First-principles data

At the scalar-relativistic Hartree-Fock level, the isolated neutral Y–Ba diatomic system (lowest electronic state found, spin-unrestricted) (remark: unlike r2SCAN's) shows a net number of unpaired spins (1.2 Å apart) of 3, a net number of unpaired spins (1.6 Å apart) of 5, a net number of unpaired spins (2.6 Å apart) of 1 and a net number of unpaired spins (2.8 Å apart) of 1.
According to scalar-relativistic r2SCAN, the isolated neutral Al–Cl diatomic system (lowest electronic state found, spin-unrestricted) has a net number of unpaired spins (1.5 Å apart) of 0.00, a net number of unpaired spins (1.6 Å apart) of 0.00 and a net number of unpaired spins (1.8 Å apart) of 0.00.
According to scalar-relativistic r2SCAN, the isolated neutral Mo–I diatomic system (lowest electronic state found, spin-unrestricted) has a net number of unpaired spins (1.4 Å apart) of 1, a net number of unpaired spins (1.5 Å apart) of 1, a net number of unpaired spins (1.6 Å apart) of 5, a net number of unpaired spins (1.8 Å apart) of 5, a net number of unpaired spins (2 Å apart) of 5 and a net number of unpaired spins (2.2 Å apart) of 5.
At the scalar-relativistic r2SCAN level, the isolated neutral As–W diatomic system (lowest electronic state found, spin-unrestricted) shows a net number of unpaired spins (1.5 Å apart) of 3, a net number of unpaired spins (1.6 Å apart) of 3, a net number of unpaired spins (1.8 Å apart) of 3 and a net number of unpaired spins (2 Å apart) of 3.
According to scalar-relativistic r2SCAN, an isolated pair of neutral Cr and Mo atoms (lowest electronic state found, spin-unrestricted) has a net number of unpaired spins (0.25 Å apart) of 0.00, a net number of unpaired spins (0.3 Å apart) of 2, a net number of unpaired spins (0.35 Å apart) of 2, a net number of unpaired spins (0.4 Å apart) of 2, a net number of unpaired spins (0.45 Å apart) of 2 and a net number of unpaired spins (0.6 Å apart) of 2.
According to scalar-relativistic r2SCAN, an isolated pair of neutral B and Ga atoms (lowest electronic state found, spin-unrestricted) has a net number of unpaired spins (0.8 Å apart) of 2, a net number of unpaired spins (0.9 Å apart) of 2, a net number of unpaired spins (1 Å apart) of 2, a net number of unpaired spins (1.1 Å apart) of 2, a net number of unpaired spins (1.2 Å apart) of 2 and a net number of unpaired spins (1.3 Å apart) of 2.
According to scalar-relativistic r2SCAN, an isolated pair of neutral O and Cd atoms (lowest electronic state found, spin-unrestricted) has a net number of unpaired spins (0.5 Å apart) of 0.00, a net number of unpaired spins (0.6 Å apart) of 0.00, a net number of unpaired spins (0.7 Å apart) of 0.00, a net number of unpaired spins (0.8 Å apart) of 0.00, a net number of unpaired spins (0.9 Å apart) of 0.00 and a net number of unpaired spins (1 Å apart) of 0.00.
According to scalar-relativistic MP2, an isolated pair of neutral K and Rb atoms (lowest electronic state found, spin-unrestricted) (remark: unlike r2SCAN's) has a net number of unpaired spins (1.1 Å apart) of 2.
At the scalar-relativistic CCSD(T) level, the isolated neutral Ar–Ru diatomic system (lowest electronic state found, spin-unrestricted) (remark: unlike r2SCAN's) shows a net number of unpaired spins (0.4 Å apart) of 0.00 and a net number of unpaired spins (1 Å apart) of 0.00.
At the scalar-relativistic r2SCAN level, the isolated neutral Li–I diatomic system (lowest electronic state found, spin-unrestricted) shows a net number of unpaired spins (0.1 Å apart) of 2, a net number of unpaired spins (0.125 Å apart) of 2, a net number of unpaired spins (0.2 Å apart) of 0.00, a net number of unpaired spins (0.25 Å apart) of 0.00, a net number of unpaired spins (0.3 Å apart) of 0.00 and a net number of unpaired spins (0.35 Å apart) of 0.00.
At the scalar-relativistic r2SCAN level, an isolated pair of neutral Co and Hg atoms (lowest electronic state found, spin-unrestricted) shows a net number of unpaired spins (0.8 Å apart) of 1, a net number of unpaired spins (0.9 Å apart) of 1, a net number of unpaired spins (1.2 Å apart) of 3, a net number of unpaired spins (1.3 Å apart) of 1, a net number of unpaired spins (1.4 Å apart) of 1 and a net number of unpaired spins (1.8 Å apart) of 3.
According to scalar-relativistic CCSD(T), an isolated pair of neutral Sc and I atoms (lowest electronic state found, spin-unrestricted) (remark: less sure, as one determinant describes the pair poorly; unlike r2SCAN's) has a net number of unpaired spins (2.4 Å apart) of 0.00.
At the scalar-relativistic r2SCAN level, the isolated neutral H–Sb diatomic system (lowest electronic state found, spin-unrestricted) shows a net number of unpaired spins (1.2 Å apart) of 2, a net number of unpaired spins (1.3 Å apart) of 2 and a net number of unpaired spins (1.4 Å apart) of 2.
At the scalar-relativistic LDA level, the isolated neutral Ag–Re diatomic system (lowest electronic state found, spin-unrestricted) (remark: unlike r2SCAN's) shows a net number of unpaired spins (1.4 Å apart) of 2, a net number of unpaired spins (1.8 Å apart) of 4, a net number of unpaired spins (2 Å apart) of 4, a net number of unpaired spins (2.2 Å apart) of 4 and a net number of unpaired spins (2.4 Å apart) of 4.
According to scalar-relativistic PBE0, the isolated neutral Nb–Pt diatomic system (lowest electronic state found, spin-unrestricted) (remark: unlike r2SCAN's) has a net number of unpaired spins (0.45 Å apart) of 5.
According to scalar-relativistic LDA, the isolated neutral Rh–Ta diatomic system (lowest electronic state found, spin-unrestricted) (remark: unlike r2SCAN's) has a net number of unpaired spins (0.35 Å apart) of 0.00, a net number of unpaired spins (0.6 Å apart) of 2 and a net number of unpaired spins (1.2 Å apart) of 2.